gadolinium sesquicarbide (I-43d) by r²SCAN -> average DOS within approximately ±0.4 eV of the Fermi level 0.454 states/eV per atom, spin polarization near the Fermi level -37.46 %, largest single-site spin moment (m_max) 7.000 μ_B
Mo2Ir5Pt (Amm2), Ti substituting for Mo (site 2 of 2), 1 in 8 by GGA-PBEsol -> substitution energy -1.95 eV